formula  symmetry  functional  result
SnPd<sub>2</sub>Mg<sub>2</sub>  P4/mbm, #127  DFT-r2SCAN  per-atom electron population of the occupied Pd(4d) states 9.6; DOS-weighted average of E − E<sub>F</sub> over occupied Pd 4d states -3.22 eV; per-atom electron population of the occupied Sn(5s) states 1.6; DOS-weighted average of E − E<sub>F</sub> over occupied Sn 5s states -7.45 eV; per-atom electron population of the occupied Sn(5p) states 3.1; DOS-weighted average of E − E<sub>F</sub> over occupied Sn 5p states -3.17 eV
ZnRhSc  P-62m, #189  DFT-r2SCAN  imaginary dielectric function ε<sub>2</sub> (interband only) at 3 eV 17; imaginary dielectric function ε<sub>2</sub> (interband only) at 5 eV 10